Calculated properties

Compound  System  Theory  Remark  Initial-state O 1s binding-energy shift (relative to its element's mean in the defect-free film) [eV]  Initial-state O 1s binding-energy shift (relative to the same atom without the defect) [eV]
amorphous-phase InGaZnO4  O atom (bonded to 2 In, 1 Ga and 1 Zn; 2.99 Å from the defect) at an O vacancy holding two H (charge +2; as one H on metal and a hydroxyl; the missing O was bonded to 1 In, 1 Ga and 1 Zn; nearest metals Ga at 1.8 Å, In at 2.4 Å, Zn at 2.5 Å, Zn at 3.0 Å and Ga at 3.6 Å)  r2SCAN  not checked against measurements; a learned potential made the glass; without the cell's charged background, about 0.2 eV higher per unit of positive charge; with the core hole its sign may differ  0.52  0.20